Q: What does r²SCAN+rVV10 give for the reaction Si-O + H2 → Si-H + H-O of one molecule with one Si-O bond in standard-density a-SiO2 network prepared by the bond-switch technique (lowest found in a search over such bonds) (remark: this method missed its lab check on reaction energies; the glass is a bond-switching model)?
A: The reaction energy (from the free gas and the empty glass, negative if favourable) is 0.23 eV.

Q: What does r²SCAN+rVV10//rev-vdW-DF2 give for the dissociation of cyclo[C(CO)CHCHCHCH]* into cyclo[CCHCHCHCH]* and CO* on Rh(100) (remark: not checked against measurements)?
A: The reaction energy (each species adsorbed separately) is -0.20 eV.

Task: estimate the HSE06-D3(BJ)//r²SCAN+rVV10 result for the ligand transfer F* + SiHCl(CH3)2 → H* + SiFCl(CH3)2, which hands H to a top La atom (originally bonded to 9 F) on LaF3(0001) surface (1.33 nm² cell) (remark: not checked against measurements; a ligand lies under the surface in that form).
Answer: reaction energy (from the separated reactants to the separated products, in the surface's lowest form found) 0.73 eV

Task: estimate the optB88-vdW//rev-vdW-DF2 result for the reaction CH3CH2C* → CH3CHC* + H* on Ir(100) (remark: not checked against measurements).
Answer: reaction energy (each species adsorbed separately) 0.04 eV

Q: What does RPBE//r²SCAN+rVV10 give for the reaction O-H* + SiH2(NEt2)2 → O-SiH2(NEt2)* + HNEt2 (first ligand exchange) on hydroxylated m-HfO2(-111) (2.3 terminal OH, 2.3 bridging OH and 2.3 H2O per nm²) (1.31 nm² cell) (remark: not checked against measurements; other bonds change too)?
A: The reaction energy (from the separated reactants to the separated products) is 0.17 eV, the reaction energy (from the separated reactants to the adsorbed products, before desorption) is 0.43 eV and the desorption energy of the gaseous product is -0.27 eV.

Task: estimate the PBE0-D3(BJ) on r²SCAN+rVV10 geometries result for the reaction Si-N + HCl → Si-Cl + H-N of one molecule with one Si-N bond in glassy Hf2Si2O5N2 (at one 1.72 Å bond picked as typical, with the attacked Si bonded to 2 O and 2 N, and the leaving N to 3 Si at angles of 109° and 128° to the bond) (remark: the same calculation in r2SCAN+rVV10 missed its lab check on reaction energies; a learned potential made the glass; other bonds change too; the search is unsure in glasses with a metal; the attacked bond doesn't fully break).
Answer: reaction energy (from the free gas and the empty glass, negative if favourable) 0.60 eV

Task: estimate the rev-vdW-DF2 result for the reaction Al(C2H5)(hfac)* → Al(C2H5)* + hfac* on Al/Cu-terminated θ-CuAl2(101) (hfac: hexafluoroacetylacetonate) (remark: this method puts whole depositions too far uphill; the surface itself rearranges).
Answer: reaction energy (each species adsorbed separately) 0.92 eV

Task: estimate the rev-vdW-DF2//r²SCAN+rVV10 result for the etch step (*N)2SiF2 + HCl(g) → (*N)SiClF2 + *NH (HCl breaking the Si-N back bond; once the site has reacted with 1 HF; the site also has a dative bond to *NH2) on (0001)-oriented β-Si3N4 covered by OH and NH species at respective areal densities of 6.0 and 6.0 per nm² (1.50 nm² cell) (remark: not checked against measurements; other bonds change too; the surface is metastable, as it has a lower form).
Answer: reaction energy (from the separated reactants to the product, at the best site found) -1.12 eV

Q: What does rev-vdW-DF2 give for the surface step SiCl3OH* → SiCl3* + OH* on Si-terminated tetragonal WSi2(112) with a preadsorbed O coverage of 12.9 nm⁻² (1.24 nm² cell) (remark: not checked against measurements; the surface itself rearranges; it may split as it lands; the layer rearranges into a higher form than its reference, and a lower one may exist; may include a further rebuilding of the surface)?
A: The reaction energy (each species adsorbed separately) is -0.12 eV.

Q: What does rev-vdW-DF2 give for the reaction TiBr* → Ti* + Br* on Si/Ti-terminated C54-TiSi2(131) (axes a < b < c) (remark: this method puts whole depositions too far uphill)?
A: The reaction energy (each species adsorbed separately) is 0.63 eV.

Q: What does r²SCAN+rVV10 give for the etch step F(g) → F (on its neighbour Si), with none of the surface's bonds parted (the first reaction of F• near the Ge-Si back bond of (*Ge)(*Si)GeF2; once the site has reacted with 1 F2) on Si0.5Ge0.5(100)-2×1 capped with one F per dimer atom (near the site: one Si atom starts bonded to Si at 2.34, Si at 2.36, Si at 2.38, Ge at 2.40 Å, 1.22 nm² cell) (remark: not checked against measurements; its electronic state is in doubt; one random arrangement of the alloy)?
A: The reaction energy (from the separated reactants to the product) is -3.10 eV.

Task: estimate the optB88-vdW//rev-vdW-DF2 result for the dissociation of Ni(CH3N(CH3)CH2C(CH3)O)* into Ni* and CH3N(CH3)CH2C(CH3)O* on Al-terminated NiAl(100) (remark: this method puts whole depositions too far uphill).
Answer: reaction energy (each species adsorbed separately) -0.42 eV

Task: estimate the r²SCAN+rVV10//rev-vdW-DF2 result for the reaction Si3H8* + I* → SiH3SiH2SiH2* + HI* on Si/Ti-terminated Ti5Si3(0001) (remark: not checked against measurements; run without spin, with rev-vdW-DF2's change with spin added; the program warned about an electronic state; an adsorbate has partly split).
Answer: reaction energy (each species adsorbed separately) 1.59 eV

Task: estimate the r²SCAN+rVV10//rev-vdW-DF2 result for acac ligand loss from AlH2(acac)* to give AlH2* and acac* on RuAl(110) with Al/Ru termination (acac: acetylacetonate) (remark: this method puts whole depositions too far uphill; the slab's lower magnetic state isn't used).
Answer: reaction energy (each species adsorbed separately) 1.15 eV

Task: estimate the r²SCAN+rVV10//rev-vdW-DF2 result for the HCOOH* → CHOH* + O* step on the (0001) facet of Ru precovered with 1.3 DMBD per nm² (1.59 nm² cell, dmbd: 2,3-dimethylbutadiene) (remark: not checked against measurements; an adsorbed state may be short-lived).
Answer: reaction energy (each species adsorbed separately) -0.77 eV

Q: What does RPBE//rev-vdW-DF2 give for the dissociation of adsorbed SiH3Cl into adsorbed SiH2Cl and H on PF3-precovered Co/Si-terminated CoSi(100) (4.3 PF3/nm²) (1.17 nm² cell) (remark: not checked against measurements; it may split as it lands)?
A: The reaction energy (each species adsorbed separately) is 0.11 eV.

Q: What does rev-vdW-DF2 give for the reaction Hf(N(CH3)2)* → Hf(CH3NCH2)* + H* on Si-terminated HfSi(210) (axes b < c < a) (remark: this method puts whole depositions too far uphill)?
A: The reaction energy (each species adsorbed separately) is 0.21 eV.

Task: estimate the optB88-vdW//rev-vdW-DF2 result for CH3N(CH2)CHCH(O)N(CH3)CH3* → CH3N(CH)CHCH(O)N(CH3)CH3* + H* on Co(0001) (remark: not checked against measurements).
Answer: reaction energy (each species adsorbed separately) -0.19 eV

Q: What does rev-vdW-DF2 give for the reaction Zr(C2H5)I3* → Zr(C2H4)I3* + H* on Al-terminated D023-ZrAl3(110) (remark: this method puts whole depositions too far uphill)?
A: The reaction energy (each species adsorbed separately) is -0.01 eV.

Task: estimate the r²SCAN+rVV10//rev-vdW-DF2 result for hydrogen loss from adsorbed CH2CHCH2 (CH2CHCH2* → CH2CHCH* + H*) on the Ni/Si-terminated NiSi(010) slab with bulk axes b < a < c (remark: not checked against measurements).
Answer: reaction energy (each species adsorbed separately) 0.05 eV

Task: estimate the optB88-vdW//rev-vdW-DF2 result for AlFI2_ads → AlFI_ads + I_ads on aluminum-terminated Ni2Al3(10-11) (remark: this method puts whole depositions too far uphill).
Answer: reaction energy (each species adsorbed separately) -0.05 eV

Task: estimate the rev-vdW-DF2 result for the reaction Mo((CH3)3CN)2(N(CH3)2)2* → Mo((CH3)3CN)2(N(CH3)2)* + N(CH3)2* on Mo/Si-terminated tetragonal MoSi2(110) (remark: this method puts whole depositions too far uphill).
Answer: reaction energy (each species adsorbed separately) -1.04 eV

Q: What does RPBE//rev-vdW-DF2 give for cleavage of iodine from surface-bound SiFI₃, with SiFI₂ and I both staying adsorbed, on Mo₅Si₃(110) terminated by silicon (remark: not checked against measurements)?
A: The reaction energy (each species adsorbed separately) is -1.36 eV.

Task: estimate the r²SCAN+rVV10 result for the ligand transfer F* + SiCl4 → Cl* + SiFCl3, which hands Cl to a top Ga atom (originally bonded to 3 F and 2 O) on fluorinated β-Ga2O3 (010) surface with an F coverage of 11.6 nm⁻² (1.37 nm² cell) (remark: not checked against measurements; the ligand ends on another atom; the surface is metastable, as it has a lower form).
Answer: reaction energy (from the most strongly bound state found to the separated products) 0.78 eV

Q: What does r²SCAN+rVV10 give for the etch step *TaBr2 + *Br → TaBr3(g) (the Ta is an adatom, and takes Br from the terrace) on Ta(110) with a terrace Br density of 3.3 per nm² (1.23 nm² cell) (remark: not checked against measurements)?
A: The reaction energy (to the adsorbed product in its lowest form found) is 0.19 eV.

Task: estimate the RPBE//rev-vdW-DF2 result for the reaction Pt(CH3)2(cod)* + O* → Pt(CH3)2* + cyclo[CH(O)CH2CH2CHCHCH2CH2CH]* on Pt(111) (cod: 1,5-cyclooctadiene) (remark: this method puts whole depositions too far uphill).
Answer: reaction energy (each species adsorbed separately) -0.43 eV

Task: estimate the rev-vdW-DF2//r²SCAN+rVV10 result for the etch step (*Ge)2GeF2 + Cl2(g) → (*Ge)GeClF2 + *GeCl (Cl2 breaking the Ge-Ge back bond; once the site has reacted with 1 F2) on Ge(111) capped by a monolayer of F, one on each topmost Ge (1.25 nm² cell) (remark: not checked against measurements; an adsorbed atom starts beneath the surface; other bonds change too).
Answer: reaction energy (from the separated reactants to the product) -1.47 eV

Q: What does RPBE//rev-vdW-DF2 give for the reaction Co(CH2CHCH2)(CO)3* → Co(CH2CHCH2)(CO)2* + CO* on Co/Si-terminated CoSi2(110) (remark: this method puts whole depositions too far uphill; an adsorbed state has a lower form, perhaps behind a barrier)?
A: The reaction energy (each species adsorbed separately) is -2.10 eV.

Task: estimate the r²SCAN+rVV10//rev-vdW-DF2 result for the reaction Hf(CpH)Cl* → Hf(CpH)* + Cl* on Hf/N-terminated HfN(100) (remark: this method puts whole depositions too far uphill).
Answer: reaction energy (each species adsorbed separately) 0.57 eV

Q: What does PBE0-D3(BJ) on r²SCAN+rVV10 geometries give for the reaction Si-H + H2S → Si-SH + H2 of one molecule with one Si-H bond in hydrogenated amorphous silicon, with 10% H (modelled as H12Si108) (at one 1.5 Å bond picked as typical, with the attacked Si bonded to 1 H and 3 Si, and the leaving H to 1 Si) (remark: the same calculation in r2SCAN+rVV10 missed its lab check on reaction energies; a learned potential made the glass; some cells of the glass have a lower form)?
A: The reaction energy (from the free gas and the empty glass, with the by-product removed to the gas, negative if favourable) is -0.35 eV.

Q: What does rev-vdW-DF2 give for the surface reaction CH2N(a) → HCN(a) + H(a) on the Si termination of Mo3Si(110) in the presence of 17.7 preadsorbed Si atoms per nm² (1.35 nm² cell) (remark: not checked against measurements; the surface itself rearranges; the layer rearranges into a higher form than its reference, and a lower one may exist; the layer rearranges into a lower form than its reference; the search may have missed a lower arrangement of the layer)?
A: The reaction energy (each species adsorbed separately) is 0.48 eV.

Task: estimate the r²SCAN on r²SCAN+rVV10 geometries result for the reaction Ta-O + H2S → Ta-SH + H-O of one molecule with one Ta-O bond in glassy Ta2O5 (at one 1.94 Å bond picked for a low product, with the attacked Ta bonded to 6 O, and the leaving O to 2 Ta at an angle of 133° to the bond) (remark: the same calculation in r2SCAN+rVV10 missed its lab check on reaction energies; a learned potential made the glass; other bonds change too; the search is unsure in glasses with a metal; the attacked bond doesn't fully break).
Answer: reaction energy (from the free gas and the empty glass, negative if favourable) 0.32 eV